Within hybrid DFT (HSE06), Sn on In's site near the interface of amorphous Al2O3 on bixbyite In2O3(001) (3.7 Å into the bixbyite In2O3 from interface 1) (remark: one site in one model; shallow levels aren't counted) is found to have a stable charge across the gap of bixbyite In2O3 of 1 e.